{"compound": "Mg2MnB6", "space_group": "C2/m", "method": "DFT-PBE", "shortest distance between two atoms [Å]": 1.730}
{"compound": "TiS", "space_group": "P-6m2", "method": "DFT-r2SCAN", "mean Fermi velocity [10⁵ m/s]": 2.420}
{"compound": "InAlO3", "space_group": "R3m", "system": "(11-20)-oriented surface, 4.9 Å thick film", "method": "DFT-PBEsol", "mean distance to the nearest neighbour [Å]": 1.869, "distance between the film's outermost nuclei [Å]": 4.364, "shortest distance between two atoms [Å]": 1.741}
{"compound": "Si5C", "space_group": "Imm2", "system": "(100)-oriented surface, 5.3 Å thick film", "method": "DFT-PBEsol", "mean distance to the nearest neighbour [Å]": 2.025, "distance between the film's outermost nuclei [Å]": 4.270, "shortest distance between two atoms [Å]": 1.802}
{"compound": "MnVO4", "space_group": "Cmmm", "method": "MACE-MPA-0 (machine-learned potential)", "volume [Å³/atom]": 10.8}
{"compound": "W2MoSi6", "space_group": "Fmmm", "system": "(010)-oriented surface, 7.9 Å thick film", "method": "DFT-PBEsol", "work function [eV]": 4.51}
{"compound": "alpha-tungsten trioxide", "space_group": "P4/nmm", "system": "substitutional N impurity at the O site (next to 1 W), 1 of 24 replaced", "method": "DFT-PBE", "lattice constant a [Å]": 5.377, "lattice constant c [Å]": 3.980, "mean distance from the doped site to its nearest neighbour [Å]": 1.798, "change in volume per atom [%]": 0.310}
{"compound": "TiZrNTe2", "space_group": "R3m", "system": "sheet, 1 layer", "method": "PBE+D3(BJ)", "mean distance to the nearest neighbour [Å]": 2.478, "height between the outermost atoms [Å]": 6.394, "lattice constant a [Å]": 3.372}